We ran AM05 on orthorhombic Sr₂Te₅Se (space group Cmm2, #35) and found that its hole eff. mass (directional harmonic avg.) is 0.589 m₀ and its alloy formation enthalpy from the P4̄21m parent compounds SrTe₃ and SrSe₃ is 41.17 meV/atom.

We ran rVV10 on a sheet of In5GaSe3S3 (space group Cm) (1 layer) (remark: doubtful) and found that its hole eff. mass (directional harmonic avg.) is 2.870 m₀.

When trigonal P₂WO₈ (space group P3̄m1, #164) is calculated with HSE (remark: doubtful), the hole eff. mass (directional harmonic avg.) is 5.969 m₀.

When rhombohedral Pb₃Sn₂Se₄Te (space group R3m, #160) is calculated with r²SCAN+rVV10, the hole eff. mass (directional harmonic avg.) is 0.119 m₀.

We ran GGA-PBEsol on Ga3Al2P3Sb2 (space group Imm2) and found that its hole eff. mass (directional harmonic avg.) is 0.178 m₀.

When monoclinic K₂NiTe₂ (space group C2/m, #12) is calculated with GGA-PBEsol (remark: doubtful: the gap is so narrow that the bands may be inverted), the hole eff. mass (directional harmonic avg.) is 2.263 m₀.

We ran BLYP+D3(BJ) on monoclinic CsLiTeBr₄Cl₂ (space group C2, #5) (remark: doubtful) and found that its hole eff. mass (directional harmonic avg.) is 6.830 m₀.

We ran vdW-DF-cx on orthorhombic Li₂SrAsH (space group Cmcm, #63) and found that its hole eff. mass (directional harmonic avg.) is 0.372 m₀.